Calculated properties

We ran HSE06 on r2SCAN+rVV10 geometries on zinc and vanadium co-doped AlN, hexagonal BN-like polymorph with planarity enforced, 8.33% and 4.17% of cation sites respectively (stress-free, one quasi-random Al42Zn4V2N48 cell) (remark: this method missed its lab check) and found that its computed E$_{gap}$ (counting any defect levels) is 1.50 eV. We ran HSE06 on r2SCAN+rVV10 geometries on ZrO$_2$ (polar orthorhombic Pca2₁) doped with Sr on 3.12% of the cation sublattice and charge-balanced by vacancies on 1.56% of O sites ((111) film at -1% biaxial strain, one quasi-random Zr31SrO63 cell, lowest unconstrained path found for polarization reversal in 32 formula units) and found that its computed E$_{gap}$ (at the transition state) is 5.30 eV. When Ca-doped monoclinic HfO$_2$ (P21/c) with Ca on 3.12% of cation sites and charge-compensating vacancies on 1.56% of O sites (clamped to the polar phase's (111) plane at +3% biaxial strain, in its own lowest orientation, one quasi-random Hf31CaO63 cell) is calculated with HSE06 on r2SCAN+rVV10 geometries (remark: not checked against measurements), the computed E$_{gap}$ (counting any defect levels) is 5.28 eV. When the polar o-phase of Hf$_{0.5}$Zr$_{0.5}$O$_2$ (Pca2_1) with Ge substituting 3.12% of the cations and 1.56% of the O sites left vacant without charge compensation (stress-free, one quasi-random Zr16Hf15GeO63 cell, uniform polarization reversal with oxygen crossing the cation planes, through Pbcm) is calculated with HSE06 on r2SCAN+rVV10 geometries, the computed E$_{gap}$ (at the transition state) is 3.94 eV. We ran r2SCAN on Hf$_{0.5}$Zr$_{0.5}$O$_2$ + 6.25 at.% Sc (cation basis), orthorhombic Pbca, antipolar, with 1.56% of O sites empty to balance the dopant charge (clamped to the polar phase's (001) plane at -3% biaxial strain, in its own lowest orientation, one quasi-random Hf15Zr15Sc2O63 cell) (remark: not checked against measurements) and found that its computed E$_{gap}$ (counting any defect levels) is 4.06 eV. When rutile TiO$_2$–SiO$_2$ with (101) superlattice ordering (1 and 3 cation planes in turn, stress-free, space group P21) is calculated with HSE06 on r2SCAN+rVV10 geometries (remark: not checked against measurements), the computed E$_{gap}$ is 3.22 eV. We ran r2SCAN+rVV10 on wurtzite Al0.75Sc0.25N with Ga on 16.7% of the cation sites ((0001) film at -3% biaxial strain, one quasi-random Al28Sc12Ga8N48 cell) (remark: the same calculation in HSE06 missed its lab check) and found that its computed E$_{gap}$ (counting any defect levels) is 3.93 eV. We ran PBEsol on rutile-type TiO$_2$ with 2 Sc on the Ti sublattice and 2 Cl on the O sublattice per 8-formula-unit cell (lowest arrangement found, stress-free, space group Imma) (remark: not checked against measurements; its symmetry isn't settled) and found that its computed E$_{gap}$ is 2.13 eV.